Computed values

COH(a) → OH(a) + C(a) on the ruthenium (10-15) surface | harmonic transition-state theory on rev-vdW-DF2 (remark: this method missed its lab check on barriers) | lg(k_fwd/s⁻¹) at 200 °C: 8.6 | lg(k_fwd/s⁻¹) at 300 °C: 9.3 | lg(k_fwd/s⁻¹) at 400 °C: 9.8 | base-10 logarithm of the per-site reverse rate constant in s⁻¹ at 300 °C and unit coverages: 1.0
the reaction SiCl2CH3* → CH3* + SiCl2* on Ru/Si-terminated CsCl-type RuSi(110) | harmonic transition-state theory on RPBE//rev-vdW-DF2 | lg(k_fwd/s⁻¹) at 200 °C: -0.5 | lg(k_fwd/s⁻¹) at 300 °C: 1.8 | lg(k_fwd/s⁻¹) at 400 °C: 3.3 | base-10 logarithm of the per-site reverse rate constant in s⁻¹ at 300 °C and unit coverages: 7.4
surface reaction CH3C(C)(CH3)NH2_ads → CH3C(C)CH3_ads + NH2_ads over Rh(111) | harmonic transition-state theory on rev-vdW-DF2 (remark: this method missed its lab check on barriers) | lg(k_fwd/s⁻¹) at 200 °C: 4.6 | lg(k_fwd/s⁻¹) at 300 °C: 6.4 | lg(k_fwd/s⁻¹) at 400 °C: 7.7 | base-10 logarithm of the per-site reverse rate constant in s⁻¹ at 300 °C and unit coverages: 3.0
the reaction Co(Me-amd)2* → Co(Me-amd)* + Me-amd* on Co/Si-terminated CoSi(100), Me-amd: N,N'-dimethylacetamidinate | harmonic transition-state theory on RPBE//rev-vdW-DF2 (remark: the barrier may be far too high, as the path may not begin at the reactant's lowest pose; DFT didn't follow the whole path) | lg(k_fwd/s⁻¹) at 200 °C: -3.9 | lg(k_fwd/s⁻¹) at 300 °C: -0.8 | lg(k_fwd/s⁻¹) at 400 °C: 1.4 | base-10 logarithm of the per-site reverse rate constant in s⁻¹ at 300 °C and unit coverages: -3.7 | common logarithm of the reaction probability per molecule striking the surface from the gas at 300 °C: -4.0
splitting of chemisorbed CH3CC into adsorbed CH2CC and a hydrogen adatom on Si-terminated TaSi2(10-12) | harmonic transition-state theory on optB88-vdW//rev-vdW-DF2 (remark: the same calculation in rev-vdW-DF2 missed its lab check on barriers) | lg(k_fwd/s⁻¹) at 200 °C: -0.8 | lg(k_fwd/s⁻¹) at 300 °C: 1.6 | lg(k_fwd/s⁻¹) at 400 °C: 3.3 | base-10 logarithm of the per-site reverse rate constant in s⁻¹ at 300 °C and unit coverages: 6.0
*AlHCl → *AlH + *Cl on the Al/Rh-terminated RhAl(110) facet | harmonic transition-state theory on optB88-vdW//rev-vdW-DF2 (remark: the same calculation in rev-vdW-DF2 missed its lab check on barriers; a bond is so stretched that an adsorbate may be little more than its pieces) | lg(k_fwd/s⁻¹) at 200 °C: 4.4 | lg(k_fwd/s⁻¹) at 300 °C: 5.8 | lg(k_fwd/s⁻¹) at 400 °C: 6.8
the reaction SiCl2* → SiCl* + Cl* on Mo(110) | harmonic transition-state theory on optB88-vdW//rev-vdW-DF2 (remark: the same calculation in rev-vdW-DF2 missed its lab check on barriers; further bonds break past the saddle) | lg(k_fwd/s⁻¹) at 200 °C: 12.5 | lg(k_fwd/s⁻¹) at 300 °C: 12.5 | lg(k_fwd/s⁻¹) at 400 °C: 12.5 | base-10 logarithm of the per-site reverse rate constant in s⁻¹ at 300 °C and unit coverages: 1.3 | common logarithm of the reaction probability per molecule striking the surface from the gas at 300 °C: 0.0
the reaction Al(CH3)* → Al* + CH3* on Al-terminated RuAl(100) | harmonic transition-state theory on optB88-vdW//rev-vdW-DF2 (remark: the same calculation in rev-vdW-DF2 missed its lab check on barriers) | lg(k_fwd/s⁻¹) at 200 °C: 11.5 | lg(k_fwd/s⁻¹) at 300 °C: 11.7 | lg(k_fwd/s⁻¹) at 400 °C: 11.8 | base-10 logarithm of the per-site reverse rate constant in s⁻¹ at 300 °C and unit coverages: 8.8
the reaction Al(C2H5)2Cl* → Al(C2H5)2* + Cl* on Al/Ni-terminated NiAl(110) | harmonic transition-state theory on optB88-vdW//rev-vdW-DF2 (remark: the same calculation in rev-vdW-DF2 missed its lab check on barriers; no saddle was found on the path) | lg(k_fwd/s⁻¹) at 200 °C: 10.9 | lg(k_fwd/s⁻¹) at 300 °C: 11.4 | lg(k_fwd/s⁻¹) at 400 °C: 11.8 | base-10 logarithm of the per-site reverse rate constant in s⁻¹ at 300 °C and unit coverages: 13.1 | common logarithm of the reaction probability per molecule striking the surface from the gas at 300 °C: 0.0
*ScBr2 + *H → *ScBr + *HBr on the mixed Al/Sc-terminated Al3Sc(111) surface | harmonic transition-state theory on rev-vdW-DF2 (remark: this method missed its lab check on barriers; no saddle was found on the path) | log10 of the forward rate coefficient in s⁻¹ per surface site at 200 °C, for unit coverages of the reactants: -16.0 | log10 of the forward rate coefficient in s⁻¹ per surface site at 300 °C, for unit coverages of the reactants: -10.6 | log10 of the forward rate coefficient in s⁻¹ per surface site at 400 °C, for unit coverages of the reactants: -6.7 | base-10 logarithm of the per-site reverse rate constant in s⁻¹ at 300 °C and unit coverages: 12.3
*CH3NH2 → *CH2NH2 + *H on the N/Ti-terminated TiN(100) facet | harmonic transition-state theory on RPBE//rev-vdW-DF2 | lg(k_fwd/s⁻¹) at 200 °C: -5.4 | lg(k_fwd/s⁻¹) at 300 °C: -2.4 | lg(k_fwd/s⁻¹) at 400 °C: -0.2 | base-10 logarithm of the per-site reverse rate constant in s⁻¹ at 300 °C and unit coverages: 6.5 | common logarithm of the reaction probability per molecule striking the surface from the gas at 300 °C: -16.5
splitting of chemisorbed SiH3 into adsorbed SiH2 and a hydrogen adatom on Si-terminated Mo3Si(110) | harmonic transition-state theory on rev-vdW-DF2 (remark: this method missed its lab check on barriers) | lg(k_fwd/s⁻¹) at 200 °C: 11.9 | lg(k_fwd/s⁻¹) at 300 °C: 12.1 | lg(k_fwd/s⁻¹) at 400 °C: 12.3
reaction Ir(acac)3* → Ir(CH3C(O)CC(CH3)O)(acac)2* + H* on Ir(111) precovered with 23.6 B per nm², 1.61 nm² cell, acac: acetylacetonate | harmonic transition-state theory on optB88-vdW//rev-vdW-DF2 (remark: the same calculation in rev-vdW-DF2 missed its lab check on clean surfaces' barriers; the search may have missed a lower arrangement of the layer) | lg(k_fwd/s⁻¹) at 200 °C: -3.1 | lg(k_fwd/s⁻¹) at 300 °C: -0.3 | lg(k_fwd/s⁻¹) at 400 °C: 1.7 | common logarithm of the reaction probability per molecule striking the surface from the gas at 300 °C: -4.9
MoO(NH2)Cl* → MoO(HCl)(NH)* on the Mo/N-terminated β-Mo2N(001) surface | harmonic transition-state theory on RPBE//rev-vdW-DF2 | lg(k_fwd/s⁻¹) at 200 °C: -13.2 | lg(k_fwd/s⁻¹) at 300 °C: -8.4 | lg(k_fwd/s⁻¹) at 400 °C: -5.0 | decadic logarithm of the backward rate coefficient in s⁻¹ at 300 °C: 3.1
the reaction Al(acac)I* → AlI* + acac* on Al/Co-terminated CoAl(110), acac: acetylacetonate | harmonic transition-state theory on RPBE//rev-vdW-DF2 (remark: a pose with a barely broken bond is lower; the saddle has no imaginary mode on a rigid slab; DFT didn't follow the whole path) | lg(k_fwd/s⁻¹) at 200 °C: -6.9 | lg(k_fwd/s⁻¹) at 300 °C: -3.8 | lg(k_fwd/s⁻¹) at 400 °C: -1.6
the reaction TiCpCl3* + AlCl3* → TiCpCl2* + AlCl4* on Al-terminated γ-TiAl(110) | harmonic transition-state theory on r2SCAN+rVV10//rev-vdW-DF2 (remark: the same calculation in rev-vdW-DF2 missed its lab check on barriers; the energy of spin polarization is rev-vdW-DF2's; DFT didn't follow the whole path; the slab's lower magnetic state isn't used; further bonds break past the saddle) | log10 of the forward rate coefficient in s⁻¹ per surface site at 200 °C, for unit coverages of the reactants: 9.2 | log10 of the forward rate coefficient in s⁻¹ per surface site at 300 °C, for unit coverages of the reactants: 9.5 | log10 of the forward rate coefficient in s⁻¹ per surface site at 400 °C, for unit coverages of the reactants: 9.7 | base-10 logarithm of the per-site reverse rate constant in s⁻¹ at 300 °C and unit coverages: 5.1